Computed values

Task: estimate the result of a mean-field microkinetic model on r²SCAN+rVV10//rev-vdW-DF2 (worse than guessing on published processes) for the Pt(CH2CHCH2)2/NH3 thermal ALD process for Pt on Pt(111) (doses: 10 Pa for 2 s then 100 Pa for 10 s, with 5 s purges) (remark: this model missed its lab check; the precursor already loosens a ligand as it lands; the model has no sink for the precursor's carbon, so any that stays limits growth; self-limited growth; growth that counts as self-limited may still rise with the dose).
Answer: net GPC (Pt, 400 °C) 7.6 atoms/nm²